Computed values

- Hf3Pd4Ge (Im-3m, #229): r²SCAN-L magnetisation 0.00 T, size of the spin polarisation at Fermi level 0.00 %
- MnVO3 (P-1, #2): r²SCAN+U magnetisation 0.00 T, lead of parallel spins over the best other order -7 meV per magnetic atom
- BiSi2O4 (C2, #5): r²SCAN magnetisation 0.00 T, size of the spin polarisation at Fermi level 0.00 %, lead of parallel spins over the best other order -17 meV per magnetic atom
- MnRuO3(SO4) (P-1, #2): r²SCAN+U+rVV10 (remark: the magnetic order is undecided) magnetisation 0.20 T, size of the spin polarisation at Fermi level 93 %, lead of parallel spins over the best other order 0.0 meV per magnetic atom